{"formula": "YRu4Sn6", "sg": "#121", "xc": "DFT-r2SCAN", "rms Fermi velocity [×10⁶ m/s]": 0.17, "ħω_ln [meV]": 13, "ħω̄_2 [meV]": 16, "λ⟨(ħω)²⟩ [meV²]": 120, "phonon energy at which the cumulative electron-phonon coupling λ(ω) reaches half its total [meV]": 13, "highest phonon energy ħω_max [meV]": 34}
{"formula": "Ba2Cd2As3", "sg": "C2/m", "xc": "HSE06 + SOC", "σ/τ (undoped, best-conducting axis, 600 K) [×10¹⁸ per Ω m s]": 0.020, "σ/τ (undoped, best-conducting axis, 900 K) [×10¹⁸ per Ω m s]": 0.27, "undoped conductivity-to-relaxation-time ratio in the second most conductive principal direction at 600 K [×10¹⁸ per Ω m s]": 0.012, "undoped conductivity-to-relaxation-time ratio in the second most conductive principal direction at 900 K [×10¹⁸ per Ω m s]": 0.16, "lowest principal conductivity over scattering time at 600 K without doping [×10¹⁸ per Ω m s]": 0.0018, "lowest principal conductivity over scattering time at 900 K without doping [×10¹⁸ per Ω m s]": 0.024}
{"formula": "C3H11AlOSi", "sg": "C2/c", "case": "holes", "xc": "HSE06 + SOC", "remark": "The holes are so heavy that they may hop rather than move in bands, which the calculation assumes", "peak thermoelectric power factor per relaxation time at room temperature [×10¹⁰ W/(m K² s)]": 8.8, "peak thermoelectric power factor per relaxation time at 600 K [×10¹⁰ W/(m K² s)]": 12, "peak thermoelectric power factor per relaxation time at 900 K [×10¹⁰ W/(m K² s)]": 13}
{"formula": "Sr3MgSb2O9", "sg": "#164", "xc": "DFT-r2SCAN", "ΔEf [eV atom⁻¹]": -2.5}
{"formula": "Ba5TeSe4", "sg": "#71", "xc": "r²SCAN+rVV10", "phonon free energy at 50 K [meV/atom]": 16, "phonon free energy at 100 K [meV/atom]": 9, "phonon free energy at 200 K [meV/atom]": -22, "phonon free energy at 298 K [meV/atom]": -64, "phonon free energy at 600 K [meV/atom]": -239, "phonon free energy at 1000 K [meV/atom]": -531}
{"formula": "MgCd7O8", "sg": "P3m1", "xc": "r²SCAN + SOC", "remark": "The undoped crystal's own electrons and holes change the coefficient by 10 μV/K or more up to 10¹⁹ per cm³ at 600 K and up to 10²⁰ at 900 K, and the second set's often at heavier doping and lower temperature too. Those values, of which some even have their sign reversed, hang on the gap, and on giving electrons and holes the same relaxation time. r2SCAN usually makes a gap too narrow. HSE06 gives these bands a gap of 1.45 eV", "thermoelectric power of the undoped crystal at room temperature with density-of-states scattering [uV/K]": -782, "thermoelectric power of the undoped crystal at 600 K with density-of-states scattering [uV/K]": -363, "thermoelectric power of the undoped crystal at 900 K with density-of-states scattering [uV/K]": -228}
{"formula": "Ba6N2Te3", "sg": "#167", "xc": "r²SCAN+rVV10", "u_rms,∥c(Ba, 298 K) [Å]": 0.122, "rms displacement of Ba perpendicular to c at 298 K [Å]": 0.117, "u_rms,∥c(N, 298 K) [Å]": 0.104, "rms displacement of N perpendicular to c at 298 K [Å]": 0.119, "u_rms,∥c(Te, 298 K) [Å]": 0.129, "rms displacement of Te perpendicular to c at 298 K [Å]": 0.109}
{"formula": "ZrMo2O8", "sg": "Pmn21", "case": "electrons", "xc": "r²SCAN + SOC", "Seebeck coefficient (1e+18 cm⁻³ doping, 300 K) [uV/K]": -490, "Seebeck coefficient (1e+19 cm⁻³ doping, 300 K) [uV/K]": -294, "Seebeck coefficient (1e+20 cm⁻³ doping, 300 K) [uV/K]": -121, "Seebeck coefficient (1e+21 cm⁻³ doping, 300 K) [uV/K]": -29}